DFT results

According to HSE06, CoCu2K3F9 [P4/mmm, tetragonal] has a theoretical energy band gap of 2.2 eV.